First-principles data

crystal; space group; system; theory; substitution energy [eV]
LuVO4; C2/c, monoclinic; Pd_Lu, 1 in every 4 substituted; HSE06; 11.02
ZrSi2; C2/c, monoclinic; Zn_Si (next to 2 Si and 6 Zr), 1 in every 20 substituted; r2SCAN+rVV10; 0.25